bare Cu(111), ordered monolayer of the alkyne C14H26 (R-C≡CH → RCC* + ½ H2, R = dodecyl), 5.21 molecules per nm², 2 per cell
functional: rev-vdW-DF2
remark: this kind of calculation missed its lab check; such changes were mostly too negative
change in work function after coating (Δφ): -1.94 eV

bare α-Al2O3(0001), ordered monolayer of the phosphonic acid C12H11O3P (R-PO(OH)2 → RPO3H* + H*, R = biphenyl-4-yl, H* on a surface anion), 3.41 molecules per nm², 2 per cell
functional: r²SCAN+rVV10 on rev-vdW-DF2 geometries
remark: this kind of calculation missed its lab check; such changes were mostly too negative; protons moved, so the layer isn't quite the equation's product; includes a rearrangement of the surface
coating-induced vacuum level shift without band bending: -1.16 eV